DFT results

compound & case & functional & ⟨d(Al–host)⟩ for the bonds of Al in the top atomic layer [Å] & avg. Al-host bond length (Al in atomic layer 2) [Å] & mean Al–host bond length with Al two atomic layers below the topmost layer [Å] & ⟨d(Al–host)⟩, layer 4 [Å] & mean length of the Al atom's bonds to the host (in the eighth atomic layer) [Å] & mean host–Al bond length for substitutional Al in the top atomic layer, minus that site's H [Å] \\
\hline
hydrogen-passivated germanium (111) surface & neutral Al atom on Ge's site, 1.25 nm² surface cell & r²SCAN+rVV10 & 2.48 & 2.46 & 2.45 & 2.45 & 2.45 & 2.40 \\